First-principles data

According to LDA, a neutral Vac_Ag center in Mg5AgIn4 in P4/mmm (40-atom cell) (remark: doubtful) has a DOS within ~0.4 eV of EF of 0.350 states/eV per atom.
At the GGA-PBEsol level, a neutral Vac_Pt center (12-fold site) in CaMg2Pt9 in R-3m (36-atom cell) (remark: doubtful: it relaxed to a cell whose proportions differ from the given one's by over 8%) shows a DOS within ~0.4 eV of EF of 0.605 states/eV per atom.
According to r²SCAN+rVV10, a Mo_Ge center in inverse Heusler Fe2CoGe (1 in 8) has a DOS within ~0.4 eV of EF of 0.574 states/eV per atom, a spin polarization near EF of -32.57 % and a max. atomic spin moment ms of 2.951 μ_B.
At the GGA-PBEsol level, a neutral P_i center in La3PSe2 in C2/m (36-atom cell) shows a DOS within ~0.4 eV of EF of 0.441 states/eV per atom.
At the optB88-vdW level, TaW3S7Te in P3m1 shows a DOS within ~0.4 eV of EF of 0.214 states/eV per atom.
At the HSE06 level, a Cd_Zn center in W2Ir3Zn in P4/mmm (1 in 4) shows a DOS within ~0.4 eV of EF of 0.353 states/eV per atom.
At the PBEsol+D3(BJ) level, Cs3Bi2 in C2/c shows a DOS within ~0.4 eV of EF of 0.894 states/eV per atom.
According to GGA-PBEsol, Sr2Mg5Ag5 in Pmmm has a DOS within ~0.4 eV of EF of 0.504 states/eV per atom.
According to HSE06, In substituting for Ge (site 10 of 12) in SnGe3 in Cm (1 in 36) has a DOS within ~0.4 eV of EF of 0.091 states/eV per atom.
According to rVV10, a Br_I center (site 2 of 3) in ZrI2Cl in Amm2 (1 in 16) has a DOS within ~0.4 eV of EF of 0.620 states/eV per atom.
According to r²SCAN, a neutral Ti vacancy in Zr4TiIn5 in P4/mmm (40-atom cell) has a DOS within ~0.4 eV of EF of 0.591 states/eV per atom.
According to GGA-PBEsol, Ti4AlSiC2 in P-6m2 has a DOS within ~0.4 eV of EF of 0.392 states/eV per atom.
According to r²SCAN+SOC, Hf2VN3 in P-3m1 (remark: doubtful) has a DOS within ~0.4 eV of EF of 0.523 states/eV per atom.
At the WC level, ZrTi5C6 in C2/m shows a DOS within ~0.4 eV of EF of 0.166 states/eV per atom.
According to GGA-PBEsol, a neutral Vac_Se center in ScZrPSe in R3m (52-atom cell) has a DOS within ~0.4 eV of EF of 0.376 states/eV per atom.
At the GGA-PBEsol level, Pb substituting for Au in TiAu4 in C2/m (1 in 24) shows a DOS within ~0.4 eV of EF of 0.734 states/eV per atom.